| compound | symmetry | system | method | remark | result |
|---|---|---|---|---|---|
| wz-ZnO with a cation-site Be concentration of 8.33% | - | zero external stress, random alloy modelled by one Zn₄₄Be₄O₄₈ SQS | DFT-LDA | the same calculation in r2SCAN+rVV10 missed its lab check | ion-clamped dielectric constant perpendicular to c 4.67; ε∞,∥ 4.76 |
| Pd(110) + 18.7 Cl/nm² (adsorbed on the bare surface) | - | reaction Cl(g) → Cl(surface), 0.86 nm² surface cell | rev-vdW-DF2//r2SCAN+rVV10 | r2SCAN+rVV10 missed its lab check; a rebuilt layer, which a real surface needn't reach; its electronic state is in doubt; r2SCAN+rVV10's magnetism here may be an artefact | avg. reaction energy, zero to current coverage -2.58 eV |
| Ta(NH)Cl₃ on N-terminated ε-TaN(101̄1) | - | - | r2SCAN+rVV10//rev-vdW-DF2 | the same calculation in rev-vdW-DF2 missed its lab check; some starts fell apart, so it may be short-lived | formation energy ΔEf with respect to solid tantalum and gaseous HCl, NH₃ and H₂ -7.71 eV |
| amorphous HfO2 with 6.7 OH per nm² | - | reaction O-H* + HfCp(NMe2)3 → O-Hf(C5H5)(NMe2)2* + HNMe2 (HfCp(NMe2)3 = (cyclopentadienyl)tris(dimethylamido)hafnium) at a full inhibitor layer of trichloro(propyl)silane (bound by Si(nPr)Cl3 + H* → SiC3H7Cl2* + HCl; 2.5 per nm²), less one molecule per cell,, 1.19 nm² cell | optB88-vdW//r2SCAN+rVV10 | not checked against measurements; a surface atom is drawn up, over an unknown barrier; one patch of a glass that a learned potential made | reaction energy before product desorption, relative to the separated reactants -1.01 eV; ΔE, separated reactants → separated products -0.43 eV |
| C (carbon) | Fd3̄m | PKA on the C sublattice, single 42.8 eV recoil along [-1 -0.32 -0.49] in a 184-atom cell at 0 K, 4-fold C coordination, launched 54° from the vector to a bonded neighbour, initial line of flight passing 0.4 Å from the C atom 2.9 Å ahead | r2SCAN molecular dynamics | - | displacement of the primary knock-on atom from its lattice site at 2.15 fs 0.55 Å; displacement of the primary knock-on atom from its lattice site at 3.47 fs 0.86 Å; displacement of the primary knock-on atom from its lattice site at 4.88 fs 1.17 Å; displacement of the primary knock-on atom from its lattice site at 7.48 fs 1.68 Å; displacement of the primary knock-on atom from its lattice site at 11.21 fs 2.19 Å; displacement of the primary knock-on atom from its lattice site at 15.86 fs 2.43 Å |
| amorphous Ga-Zn-O with Ga:Zn = 5:1 | - | O atom (bonded to 3 Ga and 1 Zn; 2.62 Å from the defect) at interstitial H (charge -1; as H on metal; nearest metals Ga at 1.7 Å, Ga at 2.0 Å, Ga at 2.2 Å, Ga at 2.7 Å and Ga at 2.9 Å) | r2SCAN meta-GGA | such values missed their lab check; a learned potential made the glass; usually not the lowest form at this charge | oxygen-17 quadrupolar coupling C_Q -1.51 MHz; ηQ 0.80 |
| amorphous SiO2 with 4.1 OH per nm² | - | etch step (*O)SiF3 + CH2F2(g) → *OCH2F + SiF4(g) (CH2F2 breaking the last Si-O back bond; once the site has reacted with 2 HF), at the Si that starts bonded to F at 1.56, F at 1.57, F at 1.57 and O at 1.60 Å, whose 1.60 Å bond breaks, 1.45 nm² cell | r2SCAN+rVV10 | one patch of a glass that a learned potential made; one site of one small amorphous model; the surface is metastable, as it has a lower form | vacuum-referenced energy of the slab's highest occupied state after reaction and desorption of any volatile product -7.79 eV; lowest unoccupied eigenvalue of the reacted slab, referenced to the vacuum level, with no gas-phase products present -1.57 eV; change in outward dipole moment per cell after the reaction step and removal of any gaseous product, relative to the surface before the step 0.15 e Å |
| V_O with 2 added Cl near the a-SiO₂/a-InGaZnO₄ interface | - | 0.8 Å into the a-InGaZnO₄ from interface 1 | r2SCAN meta-GGA | one site in one model; includes a wider rearrangement of the stack; not checked against measurements | energy required to remove 2 Cl as free atoms, with the charge staying at 0 6.27 eV |
| wurtzite polymorph of Al₀.₆₇Sc₀.₃₃N with P substituting for 8.33 of every 100 anions | - | zero stress, one Al₃₂Sc₁₆P₄N₄₄ special quasirandom structure (SQS), single-domain | GGA-PBEsol | not checked against measurements | C11 274 GPa; C12 142 GPa; C13 112 GPa; C33 218 GPa; C44 82 GPa |
| amorphous In-Ga-Zn oxide (In:Ga:Zn = 2:1:1) | - | O atom (neighbours In at 2.02 Å (which has 5 O), In at 2.14 Å (6 O), In at 2.14 Å (6 O)), defect-free, quenched sample 2, 1 eV broadening, energy scale calibrated to ZnO's measured peak | r2SCAN with a full core hole | such values missed their lab check; a learned potential made the glass | O K-edge NEXAFS peak position (5th of 5) 545.2 eV |
| wurtzite gallium(III) nitride | P6₃mc | Ir interstitial defect, charge +1, atom: N with 1 Ir at 1.81 Å and 2 Ga at 1.87 to 1.94 Å, 1.8 Å from the defect | r2SCAN ΔSCF | such values missed their lab check; less sure, as charge may have moved towards the hole | N 1s core-level binding energy shift from the defect-free crystal 0.43 eV; ΔEB(N 1s) due to final-state effects (vs. the pristine host) -0.58 eV |
| wurtzite Al₀.₇₅Sc₀.₂₅N alloyed with Zn and Ti at 8.33% and 8.33% of the cation sites, respectively | - | zero external stress, random alloy modelled by one Al₂₈Sc₁₂Ti₄Zn₄N₄₈ SQS | r2SCAN meta-GGA | not checked against measurements | a 3.259 Å; cell length c 5.020 Å |
| Si(111), with one H on each top Si atom | - | etch step (*Si)SiI3 + I(g) → *Si• + SiI4(g) (I• breaking the last Si-Si back bond), 1.15 nm² cell | rev-vdW-DF2//r2SCAN+rVV10 | not checked against measurements; without the halogen atom's spin-orbit coupling | adsorption energy of the reactant in the initial state, negative when bound -0.71 eV; E_rxn, isolated reactants to isolated products -0.22 eV |
| NbCp(CO)4 adsorbed on Si-terminated NbSi2(10-12) precovered with 15.6 Nb per nm² | - | surface cell area 2.05 nm² | rev-vdW-DF2 | the surface itself rearranges; it may split as it lands | shortest adsorbate-surface Nb-Nb bond length 2.80 Å; nearest-neighbour C_ads–Nb_surf distance 2.09 Å; nearest-neighbour O_ads–Nb_surf distance 2.13 Å; d_max(Nb-C) within the adsorbate 2.44 Å; longest intra-adsorbate C-C bond length 1.43 Å; d_max(C-O) within the adsorbate 1.40 Å |
| CoSi₂ (cobalt disilicide) | Fm3̄m | CaF2 prototype, tensile axis ∥ [100], all other σij = 0 | r2SCAN meta-GGA | run without spin, though a magnetic state lies lower at the highest stress; past the first instability in r2SCAN | ε_trans (⊥ load, ⊥ [010]) at ε_axial = +60% -10.1 %; ε_trans (⊥ load, ⊥ [010]) at ε_axial = +62.5% -10.2 %; ε_trans (⊥ load, ⊥ [010]) at ε_axial = +65% -10.4 % |
| SiI₃OCH(CH₃)₂–TiSi₂(131) adsorption system (Strukturbericht C54 substrate, Si/Ti termination, Miller indices in the a < b < c setting) | - | - | RPBE//rev-vdW-DF2 | the same calculation in rev-vdW-DF2 missed its lab check on binding energies; an adsorbate has partly split; some starts fell apart, so it may be short-lived | ΔG_ads (harmonic approximation, 200 °C, 10 Pa) 0.56 eV; ΔG_ads (harmonic approximation, 300 °C, 10 Pa) 0.85 eV; ΔG_ads (harmonic approximation, 400 °C, 10 Pa) 1.14 eV |
| the reaction Ti(CH3NCH2)(N(CH3)2)* → Ti(N(CH3)2)* + CH3NCH2* on Al-terminated Al3Ti(110) | - | - | rev-vdW-DF2 | the program warned about an electronic state | dTS(Ti-N), breaking bond 3.71 Å; imaginary frequency of the transition state (magnitude, rigid slab) 83 cm-1; net charge on the adsorbate at the saddle point (Bader partitioning) -1.43 e; ZPE correction to the forward barrier -0.01 eV |
| the reaction cyclo[CCH2CH2CHCHCH2CH2CH]* → cyclo[CCH2CH2CHCHCHCH2CH]* + H* on Al-terminated θ-CuAl2(001) | - | - | harmonic transition-state theory on RPBE//rev-vdW-DF2 | - | log10(k1/s⁻¹), forward step, T = 200 °C 0.2; log10(k1/s⁻¹), forward step, T = 300 °C 2.4; log10(k1/s⁻¹), forward step, T = 400 °C 3.9; log10 of the reverse rate constant in s⁻¹ at 300 °C, per site at unit coverages 4.8 |
| OH-terminated α-Al₂O₃(0001) with a bridging-OH coverage of 15.3 per nm² | - | reaction O-H* + SiH2(NHtBu)2 → O-SiH2(NHtBu)* + tBuNH2 (first ligand exchange), 1.37 nm² surface cell | transition-state theory on HSE06-D3(BJ)//r2SCAN+rVV10 | r2SCAN+rVV10 missed its lab check on barriers; a higher saddle may lie on the way | log10 of the surface reaction rate constant in s⁻¹, starting from the adsorbed state, at 100 °C 0.2; log10 of the surface reaction rate constant in s⁻¹, starting from the adsorbed state, at 200 °C 2.8; log10 of the surface reaction rate constant in s⁻¹, starting from the adsorbed state, at 300 °C 4.4; log10 of the surface reaction rate constant in s⁻¹, starting from the adsorbed state, at 400 °C 5.5 |
| amorphous Si3N4 with 4.3 NH2 and 4.3 NH per nm² | - | reaction N-H* + Hf(NEtMe)4 → N-Hf(NEtMe)3* + HNEtMe (Hf(NEtMe)4 = tetrakis(ethylmethylamido)hafnium), 2.33 nm² cell, gas at 10 Pa | transition-state theory on rev-vdW-DF2//r2SCAN+rVV10 | this method missed its lab check on sticking probabilities; its edge-sharing tetrahedra may be unusually reactive; one patch of a glass that a learned potential made; the slab has a lower form | base-10 logarithm of the per-site net rate in s⁻¹ at 150 °C, assuming no competing reactions 1.9; base-10 logarithm of the per-site net rate in s⁻¹ at 250 °C, assuming no competing reactions 0.6; base-10 logarithm of the per-site net rate in s⁻¹ at 350 °C, assuming no competing reactions -0.3; base-10 logarithm of the per-site net rate in s⁻¹ at 450 °C, assuming no competing reactions -0.9 |
| amorphous In-Ga-Zn-O (In:Ga:Zn = 1:1:2) | - | 18 In atoms, quenched sample no. 2, free of defects | r2SCAN meta-GGA | not checked against measurements; a learned potential made the glass | site-to-site standard deviation of the initial-state indium 1s core-level shift 0.27 eV; lowest In 1s core-electron binding energy (CEBE) shift from the site average in the initial-state picture -0.38 eV; ΔBE_max(In 1s) (initial-state approximation, referenced to the site average) 0.48 eV |
| gaseous RuF2(NH2) | - | name: amidodifluororuthenium | B2GP-PLYP-D3(BJ)//ωB97X-D3(BJ) | not checked against measurements | VDE of the anion 2.16 eV |
| Si₃N₄/Si(001) stack | - | N atom (bonded to 3 Si at 1.69 to 1.85 Å; 3.3 Å from the defect's centre; 2.0 Å into the amorphous Si3N4 from the interface) at interstitial H (charge -1; 1.1 Å into the amorphous Si3N4 from the interface) in a stack | PBEsol ΔSCF on HSE06 geometries | atoms' shifts narrowly missed their lab check; one small model of the interface | N 1s chemical shift relative to the same atom in the absence of the defect -0.87 eV; initial-state contribution to the N 1s core-level shift relative to the same atom without the defect -0.72 eV; final-state contribution to the N 1s core-level shift relative to the same atom without the defect -0.15 eV |
| cleavage of chlorine from surface-bound SiCl2CH3, with SiClCH3 and Cl both staying adsorbed, on Mo3Si(110) terminated by silicon | - | - | optB88-vdW//rev-vdW-DF2 | not checked against measurements | reaction energy for separately adsorbed reactants and products 0.07 eV |